First-principles data

crystal; space group; theory; incompressibility [GPa]
orthorhombic Cr2Ir6MoZn3; Cmmm, orthorhombic; PBEsol; 266
monoclinic O6Sb2Sn; C2/c, monoclinic; PET-OMAD-S (machine-learned potential); 96
orthorhombic Cd3SSeTe; Imm2, orthorhombic; Stillinger-Weber (force field); 50
In2Ga3AsP4; R3m; PET-OMat-S+D3(BJ) (machine-learned potential); 69
BaAlAs2O8; P-3m1; MACE-MPA-0 (machine-learned potential); 69
tetragonal ordered HgS0.2Se0.8; I-4m2, tetragonal; PBEsol; 53
trigonal MoN6Ti5; P-3m1, trigonal; SevenNet-l3i5 (machine-learned potential); 284
trigonal AsHf2Zr2; P-3m1, trigonal; PBEsol; 106
rhombohedral cesium hexafluoroarsenate; R-3m, rhombohedral; PBEsol; 11
orthorhombic CaO4SnSr; Pmc21, orthorhombic; rigid-ion Morse (force field); 114
triclinic Hg3Mg2Se7Zn2; P1, triclinic; PBEsol; 53
rhombohedral Hf3Ir2TaTi6; R3m, rhombohedral; PBEsol; 160
CdSnGeZnSe4; Pm; MACE-MPA-0 (machine-learned potential); 24
K3TeO4Cl; P-43m; PBEsol; 24
cubic BaHgRbSb; F-43m, cubic; vdW-DF3-opt2; 25
In2Al5As7; R3m; PBEsol; 67